Computed values

When Pca2₁ ZrO₂ with 6.25% Er on cation sites, compensated by vacancies on 1.56% of O sites ((001) film at 0% biaxial strain, one quasi-random Zr30Er2O63 cell, single domain, axis 1 the long one and 3 along the polarization as counted from fluorite) is calculated with DFT-LDA (remark: not checked against measurements), the piezoelectric stress coefficient e33 is -1.61 C m⁻², the piezoelectric stress coefficient e31 is -0.72 C m⁻², the piezoelectric stress coefficient e32 is -1.60 C m⁻², the piezoelectric stress coefficient e15 is -0.08 C m⁻² and the piezoelectric stress coefficient e24 is 0.77 C m⁻².
We ran GGA-PBEsol on polar orthorhombic (Pca21) HfO2 with La on 6.25% of the cation sites and compensating vacancies on 1.56% of the O sites ((001) film at -3% biaxial strain, one quasi-random Hf30La2O63 cell, single domain, axis 1 the long one and 3 along the polarization as counted from fluorite) (remark: not checked against measurements; functionals disagree widely) and found that its piezoelectric stress coefficient e33 is -0.25 C m⁻².
We ran r²SCAN+rVV10 on AlN (wurtzite), In content 33.3% of cation sites ((0001) film at +3% biaxial strain, one quasi-random Al32In16N48 cell, single domain) (remark: not checked against measurements) and found that its piezoelectric stress coefficient e33 is 1.87 C m⁻², its piezoelectric stress coefficient e31 is -0.42 C m⁻², its piezoelectric stress coefficient e15 is -0.21 C m⁻² and its e31,eff of a substrate-clamped thin film is -1.13 C m⁻².
We ran GGA-PBEsol on wurtzite-type Al₀.₇₅Sc₀.₂₅N containing Zr at 6.25% of cation sites and charge-balancing cation vacancies at 2.08% of cation sites ((0001) film at +3% biaxial strain, one quasi-random Al32Sc12Zr3N48 cell, single domain) (remark: not checked against measurements; functionals disagree widely) and found that its piezoelectric stress coefficient e33 is 3.74 C m⁻².
When wurtzite Al0.67Sc0.33N with Be on 6.25% of the cation sites and compensating vacancies on 2.08% of the N sites (stress-free, one quasi-random Al29Sc16Be3N47 cell, single domain) is calculated with HSE (remark: not checked against measurements), the piezoelectric stress coefficient e33 is 2.52 C m⁻², the piezoelectric stress coefficient e31 is -0.67 C m⁻², the piezoelectric stress coefficient e15 is -0.27 C m⁻² and the e31,eff of a substrate-clamped thin film is -2.21 C m⁻².
When Pca21-phase HfO₂ doped with 12.5% Gd and 6.25% Ti (cation-site basis) and containing 3.12% compensating O vacancies (O-site basis) (stress-free, one quasi-random Hf26Gd4Ti2O62 cell, single domain, axis 1 the long one and 3 along the polarization as counted from fluorite) is calculated with r²SCAN (remark: not checked against measurements; the polar phase is strongly distorted), the piezoelectric stress coefficient e33 is -0.63 C m⁻², the piezoelectric stress coefficient e31 is -0.82 C m⁻², the piezoelectric stress coefficient e32 is -0.60 C m⁻², the piezoelectric stress coefficient e15 is 0.01 C m⁻² and the piezoelectric stress coefficient e24 is 0.66 C m⁻².
When polar orthorhombic (Pca21) ZrO2 with uncompensated vacancies on 3.12% of the O sites ((001) film at +2% biaxial strain, Zr32O62 cell, single domain, axis 1 the long one and 3 along the polarization as counted from fluorite) is calculated with r²SCAN (remark: not checked against measurements), the piezoelectric stress coefficient e33 is -2.46 C m⁻², the piezoelectric stress coefficient e31 is -3.03 C m⁻², the piezoelectric stress coefficient e32 is -2.18 C m⁻², the piezoelectric stress coefficient e15 is -0.56 C m⁻² and the piezoelectric stress coefficient e24 is 0.55 C m⁻².
When polar orthorhombic (Pca21) ZrO2 with Fe on 6.25% of the cation sites and compensating vacancies on 1.56% of the O sites (stress-free, one quasi-random Zr30Fe2O63 cell, single domain, axis 1 the long one and 3 along the polarization as counted from fluorite) is calculated with DFT-LDA (remark: not checked against measurements), the piezoelectric stress coefficient e33 is -1.38 C m⁻², the piezoelectric stress coefficient e31 is -0.72 C m⁻², the piezoelectric stress coefficient e32 is -1.64 C m⁻², the piezoelectric stress coefficient e15 is -0.09 C m⁻² and the piezoelectric stress coefficient e24 is 0.91 C m⁻².
When Pca2₁ ZrO₂ with 6.25% Gd on cation sites, compensated by vacancies on 1.56% of O sites ((001) film at +3% biaxial strain, one quasi-random Zr30Gd2O63 cell, single domain, axis 1 the long one and 3 along the polarization as counted from fluorite) is calculated with GGA-PBEsol (remark: not checked against measurements), the piezoelectric stress coefficient e33 is -2.16 C m⁻², the piezoelectric stress coefficient e31 is -3.24 C m⁻², the piezoelectric stress coefficient e32 is -2.20 C m⁻², the piezoelectric stress coefficient e15 is -0.55 C m⁻² and the piezoelectric stress coefficient e24 is 0.57 C m⁻².
When polar orthorhombic (Pca21) Hf0.5Zr0.5O2 with Sc on 12.5% of the cation sites and compensating vacancies on 3.12% of the O sites (stress-free, one quasi-random Hf14Zr14Sc4O62 cell, single domain, axis 1 the long one and 3 along the polarization as counted from fluorite) is calculated with r²SCAN (remark: not checked against measurements; functionals disagree widely), the piezoelectric stress coefficient e33 is -0.42 C m⁻².
When polar orthorhombic (Pca21) HfO₂ with Zr on 75% of the cation sites (stress-free, one quasi-random Zr24Hf8O64 cell, single domain, axis 1 the long one and 3 along the polarization as counted from fluorite) is calculated with HSE (remark: not checked against measurements), the piezoelectric stress coefficient e33 is -1.38 C m⁻², the piezoelectric stress coefficient e31 is -1.96 C m⁻², the piezoelectric stress coefficient e32 is -1.69 C m⁻², the piezoelectric stress coefficient e15 is -0.32 C m⁻² and the piezoelectric stress coefficient e24 is 0.62 C m⁻².
When wurtzite AlN:C,O (4.17% C and 4.17% O on an anion-site basis) (stress-free, Al48C2N44O2 cell, single domain) is calculated with HSE (remark: not checked against measurements), the piezoelectric stress coefficient e33 is 1.61 C m⁻², the piezoelectric stress coefficient e31 is -0.61 C m⁻², the piezoelectric stress coefficient e15 is -0.31 C m⁻² and the e31,eff of a substrate-clamped thin film is -1.10 C m⁻².